Computed values

Crystal & Space group & Case & Theory & Remark & Result \\
\hline
bare, unpassivated (110) NiAl & - & surface Ni atom (bonded to 6 Al and 4 Ni, and to 2 O of the adsorbate; 0.2 Å below the adsorbate-free surface's top heavy atom) beside reacted O3 (split into 3 × O (on Al and Ni)), at a coverage of 1.08/nm² & PBEsol ΔSCF on r2SCAN+rVV10 geometries & its lab check passed, but had no case like this; other products may be lower & E$_B$(Ni 2p3/2) (E$_F$ = 0, calibrated to one experimental line) 852.32 eV; Ni 2p3/2 binding energy shift relative to the substrate peak -0.56 eV \\
a-SiO$_2$/a-InGaZnO$_4$ interface with a nearby oxygen vacancy & - & 1.6 Å from interface 1 in a-SiO$_2$, coordinated by 2 Si and 1 Zn & TASK & one site in one model; a metastable level in HSE06; a nearby site is lower; a lower state of another sort isn't counted; the same calculation in HSE06 missed its lab check & ε(+1/0) − E$_{VBM}$, a-InGaZnO$_4$ 0.55 eV \\
Ni & Fm-3m & O migration by the interstitial mechanism, ferromagnetic, under 1 bar each of H2O and H2, as if the solution stayed dilute and no compound formed & PBEsol + harmonic transition-state theory on rescaled RPBE geometries and vibrations & the same calculation in RPBE missed its lab check on diffusivities & log10 permeability in atoms/(m·s) at 100 °C -29.9; log10 permeability in atoms/(m·s) at 400 °C -7.4; log10 permeability in atoms/(m·s) at 800 °C 3.2 \\
gas-phase dissociative electron attachment e⁻ + Ge(OH)(OtBu) → Ge(OH) + OtBu⁻ & - & - & PBE0-D3(BJ)//ωB97X-D3(BJ) & not checked against measurements & thermochemical threshold at 0 K 2.21 eV \\
(0001)-oriented α-Al$_2$O$_3$ with its surface hydroxylated to 15.3 bridging OH per nm² & - & intact adsorbed BH3, at a coverage of 0.73/nm² & r2SCAN on r2SCAN+rVV10 geometries & - & vacuum-level shift upon adsorption (vs. the adsorbate-free surface) 0.63 eV \\
polar orthorhombic (Pca21) Hf0.5Zr0.5O2 with Sc on 6.25% of the cation sites and compensating vacancies on 1.56% of the O sites & - & (001) film at +2% biaxial strain, one quasi-random Hf15Zr15Sc2O63 cell, uniform polarization reversal with oxygen crossing the cation planes, through Pbcm & DFT (r2SCAN) & the same calculation in r2SCAN+rVV10 missed its lab check; real films switch at far lower fields & intrinsic coercive field for forward switching, from the steepest slope of the energy path 17.3 MV/cm; intrinsic E$_c$ from the steepest slope of the path (backward) 17.0 MV/cm \\
amorphous multicomponent oxide with In, Ga and Zn cations in a mole ratio of 1:1:2 & - & Zn atom (bonded to 4 O at 1.93 to 2.04 Å), pristine structure from quench run 6 & DFT (r2SCAN) & such values missed their lab check; a learned potential made the glass & ⁶⁷Zn quadrupole coupling constant (C_Q) 14.1 MHz; quadrupolar asymmetry 0.68 \\
the reaction SiBr2Cl2* → SiBrCl2* + Br* on Si-terminated tetragonal WSi2(112) & - & - & harmonic transition-state theory on rev-vdW-DF2 & this method missed its lab check on barriers & log10 of the forward rate constant in s⁻¹ at 200 °C 8.8; log10 of the forward rate constant in s⁻¹ at 300 °C 9.5; log10 of the forward rate constant in s⁻¹ at 400 °C 9.9; log10 of the reverse rate constant in s⁻¹ at 300 °C, per site at unit coverages -5.0; log₁₀ of the surface reaction probability per collision from the gas phase at 300 °C -3.6 \\
AlMe3 adsorbed on GaAs(100)-(2×2), ending in As dimers with one H each & - & coverage 0.78 × 10¹⁴ cm⁻², molecular state & r2SCAN+rVV10 & - & total Bader charge summed over the adsorbate atoms, net of nuclear charge -0.04 e; adsorption-induced vacuum level shift 0.36 eV \\
bare W(110) & - & reaction Mo(NMe2)4 → Mo(NMe2)3* + NMe2* (Mo(NMe2)4 = tetrakis(dimethylamido)molybdenum) at a full inhibitor layer of bis(dimethylamino)dimethylsilane (bound by SiMe2(NMe2)2 → SiC4H12N* + C2H6N*; 1.3 per nm²), 1.48 nm² cell & r2SCAN+rVV10 & not checked against measurements; a product has no bond to the surface, and might desorb; the inhibitors move aside, over an unknown barrier & E(adsorbed products) − E(separated reactants) 0.65 eV \\
amorphous Ga-Zn oxide (Ga:Zn = 1:1) & - & Zn atom (neighbours O at 2.03, 2.03, 2.03 and 2.18 Å; H at 1.81 Å; nearest metal Ga at 3.03 Å; 1.81 Å from the defect) at interstitial H (charge 0; as H on metal; nearest metals Zn at 1.7 Å, Zn at 1.8 Å, Ga at 3.2 Å, Ga at 3.3 Å and Ga at 3.3 Å) & LAK on r2SCAN geometries & a learned potential made the glass; the structure isn't a minimum in HSE06; this form is never the stable one in HSE06 & l = 0 component of the spin population in the atom's PAW augmentation sphere 0.002 electrons; spin-up minus spin-down p occupancy of the atom's PAW sphere 0.012 electrons; l = 2 spin population in the atom's PAW augmentation sphere 0.044 electrons \\
amorphous HfO$_2$ surface bearing 6.7 OH groups per nm² & - & reaction [I]* + HfCl4 → Cl* + [I]HfCl3 at a full inhibitor layer of iodoethane (bound by EtI → C2H5* + I*; 1.7 per nm²), 1.19 nm² supercell & r2SCAN+rVV10 & not checked against measurements; one patch of a glass that a learned potential made & energy of the separated products relative to the separated reactants 1.26 eV \\
TiSi2 & Fddd & Ge migration by the vacancy mechanism, on Si's site, paired with a vacancy of Si, axes a < b < c & DFT (r2SCAN) & not checked against measurements & solute–vacancy binding energy (positive = attractive) 0.15 eV \\
bare (111)-oriented iridium surface & - & C atom (in CO; bonded to O, and to Ir of the surface; one of 2 alike) of reacted W(CO)6 (split into C4O4W (on Ir) and 2 × CO (on Ir)), at a coverage of 0.98/nm² & r2SCAN+rVV10 & other products may be lower & C-O bond distance 1.15 Å; C(adsorbate)-Ir(surface) bond distance 1.84 Å; height above the topmost non-hydrogen atom of the adsorbate-free surface 2.0 Å \\
amorphous multicomponent oxide with In, Ga and Zn cations in a mole ratio of 2:1:2 & - & Zn atom (with a share of the trapped electrons; neighbours O at 2.01 and 2.02 Å; nearest metal In at 2.87 Å; 1.52 Å from the defect) at an O vacancy (charge 0; the missing O was bonded to 2 In, 1 Ga and 1 Zn; nearest metals Zn at 1.5 Å, In at 1.9 Å, Ga at 2.5 Å, In at 2.6 Å and Zn at 3.1 Å) & LAK on r2SCAN geometries & such values missed their lab check; a learned potential made the glass & ⁶⁷Zn quadrupole coupling constant (C_Q) 37.7 MHz; quadrupolar asymmetry 0.28 \\
Rh & Fm$\bar{3}$m, No. 225 & freestanding (100) thin film (t = 1.14 nm), slab of 6 atomic layers, ordered H adlayer (6.9 atoms/nm²) on the top surface, 300 K, transport along [001] & PBEsol on rescaled r2SCAN geometries & not checked against measurements & Sharvin conductance per unit width with E$_F$ shifted by -0.2 eV 23.6 G₀/nm; Sharvin conductance per unit width with E$_F$ shifted by -0.1 eV 22.4 G₀/nm; Sharvin conductance per unit width with E$_F$ shifted by +0.1 eV 22.8 G₀/nm; Sharvin conductance per unit width with E$_F$ shifted by +0.2 eV 24.4 G₀/nm \\
InSb & F$\bar{4}$3m, No. 216 & anti-phase boundary on the (110) plane, after in-plane rigid-body translation from the ideal configuration & LDA on r2SCAN geometries & not checked against measurements & fault energy per unit area 194 mJ/m² \\
8-layer MoSe$_2$ with AbA BcB CaC AbA BcB CaC AbA BcB stacking & - & site letters run upward through the stack, cations lowercase and anions uppercase & DFT (LDA) & not checked against measurements; the LDA lacks long-range dispersion & interlayer binding energy per unit area per interface 12.81 meV Å⁻² \\
Si(OEt)4 adsorbed on bare Co(0001) & - & coverage 0.68 × 10¹⁴ cm⁻², molecular state & r2SCAN+rVV10 & - & minimum O-Co distance between adsorbate O and surface Co 2.23 Å; largest Δr(C–O) upon adsorption 0.028 Å; largest Δr(Si–O) upon adsorption 0.011 Å \\
amorphous multicomponent oxide with In, Ga and Zn cations in a mole ratio of 5:1:3 & - & In atom (bonded to 5 O; 3.88 Å from the defect) at interstitial H (charge -1; as a hydroxyl; nearest metals Zn at 2.4 Å, In at 2.6 Å, In at 2.7 Å, In at 2.7 Å and In at 2.8 Å) & HSE06 on r2SCAN geometries & such values missed their lab check, which had only other elements; a learned potential made the glass; it may ionize in a larger cell; metals trap two of the electrons, and in HSE06 such forms are almost never as stable as charge +1 & ¹¹⁵In quadrupolar coupling constant C_Q 179 MHz \\
a-C:H (36 at.% H, C$_{96}$H$_{54}$) & - & one H2O molecule & transition-state theory on r2SCAN+rVV10 & not checked against measurements; the glass is a bond-switching model; for the intact gas, which may also react with the glass; uncertain by an order of magnitude or more; a real film may be far more permeable & median log10 gas permeability over 5 cells (mol·m⁻¹·s⁻¹·Pa⁻¹, dilute limit, 200 °C) -25.9; median log10 gas permeability over 5 cells (mol·m⁻¹·s⁻¹·Pa⁻¹, dilute limit, 400 °C) -22.6 \\
aqueous cleavage of the Si-O bond of Si(OH)2-O in the ring Si(OH)2O(SiH2O) (a cluster model of strained SiO2) by acid hydrolysis with H3O⁺ & - & with 3 extra explicit water molecules and 1 M etchant, via an associative route & ωB97M-V/C-PCM//B3LYP-D4 & this method missed its lab check; probably too high, as the hydronium must stay beside the bond & free energy of activation ΔG$_{act}$ (25 °C, max. rise from reactants or any prior minimum) 53.7 kJ/mol; per-bond log10 TST rate (rate in s⁻¹) for 1 M etchant at T = 25 °C 3.4 \\
wet-chemical oxidation by aqueous HO$_2$⁻ of the Ge-H bond in GeF$_3$-H & - & 3 more waters included explicitly, 1 mol dm⁻³ etchant, oxidation proceeds stepwise & LC-ωPBE-D3(BJ)/SMD//B3LYP-D4 & this method missed its lab check; the change with temperature is unreliable; ωB97M-V's barriers for Ge and SiGe are far above those from measured etch rates & per-bond log10 TST rate (rate in s⁻¹) for 1 M etchant at T = 80 °C -7.2 \\
aqueous cleavage of the Si-O bond of Si(OSi(OH)3)(OH)2-OSi(OH)3 (a cluster model of SiO2) by HF with H3O⁺ & - & microsolvated by 3 additional H2O, c(preassociated etchant) = 1 mol/L, associative path & ωB97M-V/SMD//B3LYP-D4 & this method missed its lab check & free energy of activation ΔG$_{act}$ (25 °C, max. rise from reactants or any prior minimum) 54.4 kJ/mol; per-bond log10 TST rate (rate in s⁻¹) for 1 M preassociated etchant at T = 25 °C 3.3 \\